Crystal  Method  Remark  Result
amorphous hafnium lanthanum oxide (Hf0.86La0.14O1.93)  r²SCAN+rVV10  a learned potential made the glass  density 8.985 g/cm³; Young's modulus 141 GPa; mean coordination of the cations 6.53; mean bond length 2.167 Å; formation energy -3.76 eV/atom
a-SiZrON (31.6 at.% Si, 3.9 at.% Zr, 51.6 at.% O and 12.9 at.% N)  r²SCAN+rVV10  a learned potential made the glass  density 2.797 g/cm³; Young's modulus 96.8 GPa; mean coordination of the cations 4.14; mean bond length 1.712 Å; formation energy -2.57 eV/atom
amorphous titanium hafnium zirconium niobium oxide (Hf/(Ti+Hf+Zr+Nb) = 0.31, Zr/(Ti+Hf+Zr+Nb) = 0.19, Nb/(Ti+Hf+Zr+Nb) = 0.11)  r²SCAN with HSE06's shift  a learned potential made the glass  calculated Tauc gap 4.27 eV; refractive index at 633 nm 2.248
a-Si0.533N0.467:H (25 at.% H, 2.564 g/cm3)  r²SCAN with HSE06's shift  a learned potential made the glass; this method failed a lab check: refractive index  refractive index at 633 nm 2.156